First-principles data

With PBEsol, we obtain for the band of the bend of CH bonded to two C and Ru (mixed with the Si-O stretch of OH bonded to Ru and Si; the 5th highest in wavenumber of 5 such; 7 modes per cell) at the reacting site before the step O-Ru(C5H5)* + H2O → O-Ru(OH)* + CpH (earlier: RuCp2 binds at O-H and loses Cp as CpH) on hydroxylated (101) face of α-cristobalite SiO2 with 4.9 OH nm⁻² present as single silanols (cell area 1.6 nm²) (remark: not checked against measurements) an IR intensity per cell with the field normal to the surface of 87 km/mol. Calculations on the band of the antisymmetric N-H stretch of hydrogen-bonded NH2 bonded to Si (one mode per cell) at the reacting site after the step N-H* + HfCl4 → N-HfCl3* + HCl on (10-10) face of beta-Si3N4 carrying 4.5 NH2 sites and 4.5 NH sites per nm² (cell area 1.3 nm²) with PBEsol (remark: not checked against measurements; the product may have lower forms) yield an IR intensity per cell with the field normal to the surface of 6.1 km/mol. Calculations on the band of the rock of CH3 bonded to C (mixed with the twist of CH2 bonded to C and Ir; twist of CH2 bonded to C and Zn; the highest in wavenumber of 3 such; 2 modes per cell) at the reacting site before the step ZnEt* → Zn* + Et* (earlier: ZnEt2 dissociates at its bond to Et) on bare (111)-oriented Ir (cell area 1.0 nm²) with rev-vdW-DF2 (remark: not checked against measurements) yield an IR intensity per cell with the field normal to the surface of 0.0 km/mol. Calculations on the band of the antisymmetric C-H stretch of CH3 bonded to Si (6 modes per cell) at the reacting site after the step N-H* + SiMe3(NMe2) → N-SiMe3* + HNMe2 on (NH2 + H)/Si(100)-(2×1) with one pair on every dimer and all pairs oriented alike along the row (cell area 1.2 nm²) with r2SCAN+rVV10 (remark: not checked against measurements; the product may have lower forms) yield an IR intensity per cell with the field normal to the surface of 23 km/mol. Calculations on the band of the Mo-O stretch of O bonded to Mo (one mode per cell) at the reacting site after the step O-H* + O-MoO2Cl* → (O)2MoO2* + HCl (earlier: MoO2Cl2 binds at O-H and loses Cl as HCl) on hydroxyl-terminated monoclinic HfO2(-111) with 2.3 terminal and 2.3 bridged OH per nm² (cell area 1.3 nm²) with rev-vdW-DF2 (remark: not checked against measurements; other bonds also changed, which the equation doesn't show; the product may have lower forms) yield an IR intensity per cell with the field normal to the surface of 130 km/mol. Calculations on the band of the C-H stretch of CH3 bonded to Mo and Si (the 3rd highest in wavenumber of 3 such; one mode per cell) at the reacting site after the step SiHMe3 → SiMe3* + H* on bare (110)-oriented Mo (cell area 1.1 nm²) with rev-vdW-DF2 (remark: not checked against measurements; the product may have lower forms) yield an IR intensity per cell with the field normal to the surface of 0.3 km/mol.